DFT results

We ran r2SCAN+rVV10 on one Kr atom in amorphous GeSe$_2$ network (at one cell's bottleneck, centred 2.32 Å from the nearest atom of the undisturbed glass, closest contact Kr to Se 3.37 Å) (remark: a learned potential made the glass) and found that its hop length d over the migration barrier is 7.0 Å, its largest net atomic displacement in the glass network on barrier crossing is 0.6 Å, its single-jump E$_a$ from the less stable side (coarser settings) is 0.86 eV and its single-hop migration barrier from the deeper site (coarser settings) is 1.05 eV.
We ran r2SCAN+rVV10 on one H2O molecule in amorphous Y$_2$Si$_2$O$_7$ network (at one cell's bottleneck, in a ring of 3 Y, 3 Si and 6 O atoms, centred 1.95 Å from the nearest atom of the undisturbed glass, closest contact H to O 1.47 Å) (remark: a learned potential made the glass; for the intact gas, which may also react with the glass; a lower path may be missing) and found that its hop length d over the migration barrier is 3.4 Å, its largest net atomic displacement in the glass network on barrier crossing is 0.5 Å, its single-jump E$_a$ from the less stable side (coarser settings) is 1.05 eV and its single-hop migration barrier from the deeper site (coarser settings) is 1.70 eV.
We ran r2SCAN+rVV10 on one H2O molecule in amorphous GeS$_2$ network (at one cell's bottleneck, in a ring of 9 Ge and 9 S atoms, centred 2.72 Å from the nearest atom of the undisturbed glass, closest contact H to S 2.31 Å) (remark: a learned potential made the glass; a lower path may be missing) and found that its hop length d over the migration barrier is 3.5 Å, its largest net atomic displacement in the glass network on barrier crossing is 0.4 Å, its single-jump E$_a$ from the less stable side (coarser settings) is 0.10 eV and its single-hop migration barrier from the deeper site (coarser settings) is 0.24 eV.
We ran r2SCAN+rVV10 on one triplet O2 molecule in borosilicate glass (Si$_{30}$B$_8$O$_{72}$ model, Si:B = 15:4) (at one cell's bottleneck, in a ring of 8 Si, 2 B and 10 O atoms, centred 1.85 Å from the nearest atom of the undisturbed glass, closest contact O to O 2.44 Å) (remark: the glass is a bond-switching model; the search can miss sites where the gas takes an electron or reacts) and found that its hop length d over the migration barrier is 5.2 Å, its largest net atomic displacement in the glass network on barrier crossing is 0.4 Å, its single-jump E$_a$ from the less stable side (coarser settings) is 0.48 eV and its single-hop migration barrier from the deeper site (coarser settings) is 0.69 eV.
We ran r2SCAN+rVV10 on one Ar atom in amorphous Na$_2$Si$_2$O$_5$ network (at one cell's bottleneck, in a ring of 2 Na, 4 Si and 6 O atoms, centred 2.14 Å from the nearest atom of the undisturbed glass, closest contact Ar to O 2.58 Å) (remark: a learned potential made the glass) and found that its hop length d over the migration barrier is 4.6 Å, its largest net atomic displacement in the glass network on barrier crossing is 1.3 Å, its single-jump E$_a$ from the less stable side (coarser settings) is 0.78 eV and its single-hop migration barrier from the deeper site (coarser settings) is 0.99 eV.
When one triplet O2 molecule in amorphous Al$_3$O$_3$N network (at one cell's bottleneck, in a ring of 5 Al and 5 O atoms, centred 1.22 Å from the nearest atom of the undisturbed glass, closest contact O to O 1.98 Å) is calculated with r2SCAN+rVV10 (remark: a learned potential made the glass; bonds of the glass change; the search can miss sites where the gas takes an electron or reacts; for the intact gas, which may also react with the glass; the gas is partly an ion, which semilocal DFT favours; some of the gas's spin passes to the glass; a lower path may be missing), the hop length d over the migration barrier is 3.1 Å, the largest net atomic displacement in the glass network on barrier crossing is 0.9 Å, the single-jump E$_a$ from the less stable side (coarser settings) is 2.02 eV and the single-hop migration barrier from the deeper site (coarser settings) is 2.06 eV.